LAK run on TiVN2 [R-3m], superlattice with a 1 + 1 repeat finished: density of electronic states g(E) within roughly 0.4 eV on either side of the Fermi level = 0.589 states/eV per atom
vdW-DF-cx run on LuScNAs [P2/m], superlattice with a 1 + 1 repeat finished: density of electronic states g(E) within roughly 0.4 eV on either side of the Fermi level = 0.228 states/eV per atom
r2SCAN run on Ni6SnSb [P-3m1], 2 + 2 superlattice finished: density of electronic states g(E) within roughly 0.4 eV on either side of the Fermi level = 0.745 states/eV per atom
PBEsol run on CdY3Al2 [P4/mmm] finished: density of electronic states g(E) within roughly 0.4 eV on either side of the Fermi level = 0.568 states/eV per atom, highest Γ-point phonon frequency of the simulation cell = 235.3 cm^-1
r²SCAN+SOC run on gamma-titanium aluminide finished: density of electronic states g(E) within roughly 0.4 eV on either side of the Fermi level = 0.813 states/eV per atom
LDA run on HfIrNiSi3 [R3m] finished: density of electronic states g(E) within roughly 0.4 eV on either side of the Fermi level = 0.305 states/eV per atom
PBEsol+SOC run on TaNbPd2 [Pmma], 1 + 1 superlattice finished: density of electronic states g(E) within roughly 0.4 eV on either side of the Fermi level = 0.725 states/eV per atom
AM05 run on MoPd2 [I4/mmm] finished: density of electronic states g(E) within roughly 0.4 eV on either side of the Fermi level = 0.765 states/eV per atom
WC run on A15 Mo3Ge finished: density of electronic states g(E) within roughly 0.4 eV on either side of the Fermi level = 0.517 states/eV per atom
LDA (VWN) run on HfNbPt2Si2 [Pmn2_1] finished: density of electronic states g(E) within roughly 0.4 eV on either side of the Fermi level = 0.467 states/eV per atom
PBEsol run on Ta5Cu [P4/mmm] finished: density of electronic states g(E) within roughly 0.4 eV on either side of the Fermi level = 0.996 states/eV per atom
rMS-RPBEl run on Y2SnGe [Amm2], 1 + 1 superlattice finished: density of electronic states g(E) within roughly 0.4 eV on either side of the Fermi level = 0.515 states/eV per atom